First-principles data

## ZrV2S4Te2 (space group P-3m1, trigonal)
rev-vdW-DF2 results
density of states within about 0.2 eV of the Fermi energy: 0.540 states/eV per atom
near-EF spin polarization: 53.14 %
highest spin moment of any atom: 1.054 μB

## TaW2S4Se2 (space group P3m1)
HSE06+D3(BJ) results
density of states within about 0.2 eV of the Fermi energy: 0.174 states/eV per atom

## Ti4NbCo5 (space group P4/mmm), -0.8% biaxial strain in the (100) plane
PBEsol results
remark: doubtful
density of states within about 0.2 eV of the Fermi energy: 1.167 states/eV per atom
highest spin moment of any atom: 0.397 μB
ΔE vs. the undeformed cell: 1.450 meV/atom
near-EF spin polarization: 12.72 %

## intermetallic NiPd4In (space group Cmmm, orthorhombic)
r2SCAN results
density of states within about 0.2 eV of the Fermi energy: 0.656 states/eV per atom
near-EF spin polarization: -45.97 %
highest spin moment of any atom: 0.855 μB

## intermetallic Ni2Al3 (space group I4/mmm, tetragonal)
WC results
density of states within about 0.2 eV of the Fermi energy: 0.268 states/eV per atom

## Sr2CuPd3P4 (strontium copper palladium phosphide) (space group P-4m2, tetragonal), -1.5% biaxial strain in the (001) plane
MS1 results
remark: doubtful
density of states within about 0.2 eV of the Fermi energy: 0.328 states/eV per atom

## LaRu2FeO6 (lanthanum ruthenium iron oxide) (space group R3, rhombohedral), +1.2% biaxial strain in the (0001) plane
PBEsol results
density of states within about 0.2 eV of the Fermi energy: 0.564 states/eV per atom
near-EF spin polarization: 61.51 %
highest spin moment of any atom: 3.611 μB

## ScCo3B2 (scandium cobalt boride) (space group P6/mmm, hexagonal), +2.25% shear strain between [11-20] and [0001]
LDA results
density of states within about 0.2 eV of the Fermi energy: 0.505 states/eV per atom
ΔE vs. the undeformed cell: 2.521 meV/atom
τ: 3.714 GPa